Calculated properties

Rh3IrO8 (C2/m, no. 12) by SCAN => DOS within ~0.4 eV of E_F 0.528 states/eV per atom
Nb4WCN4 (P3m1, no. 156), sulfur-for-carbon substitution, site fraction 1/4 by DFT-r2SCAN => DOS within ~0.4 eV of E_F 0.163 states/eV per atom
delta3-MoN by DFT-PBE => DOS within ~0.4 eV of E_F 0.408 states/eV per atom
InGaNAs (R3m, no. 160), neutral indium vacancy defect, supercell of 28 atoms by DFT-r2SCAN (remark: doubtful) => DOS within ~0.4 eV of E_F 0.264 states/eV per atom
MnFe3Co4B4 (Amm2, no. 38) by DFT-r2SCAN => DOS within ~0.4 eV of E_F 0.625 states/eV per atom, spin polarization around the Fermi energy -33.87 %, maximum local spin moment 2.373 μ_B
Ru4Ir (P-3m1, no. 164), manganese-for-ruthenium substitution (site 3 of 4), 12.5% Mn substitution by DFT-PBE => DOS within ~0.4 eV of E_F 0.931 states/eV per atom
ordered Ta0.5Nb0.5Cr2 (F-43m, no. 216), zirconium-for-tantalum substitution, site fraction 1/4 by DFT-r2SCAN => DOS within ~0.4 eV of E_F 0.916 states/eV per atom
ordered TiNiGe0.25Si0.75 (Pm, no. 6) by DFT (LDA) (remark: doubtful: the average over energy may be far from the value at the Fermi level itself, and can even change the other way) => DOS within ~0.4 eV of E_F 0.503 states/eV per atom
ordered CoGe0.25Si0.75 (Amm2, no. 38) by LAK => DOS within ~0.4 eV of E_F 0.466 states/eV per atom, spin polarization around the Fermi energy -39.17 %, maximum local spin moment 0.824 μ_B
ordered TiSi0.5Ge0.5 (C2/m, no. 12), indium-for-silicon substitution, 14.3% In substitution by DFT (LDA) => DOS within ~0.4 eV of E_F 0.686 states/eV per atom
BaSi2 (P6/mmm) by DFT-PBE => DOS within ~0.4 eV of E_F 0.528 states/eV per atom
BaSn5 (P6/mmm) by DFT-PBE => DOS within ~0.4 eV of E_F 0.491 states/eV per atom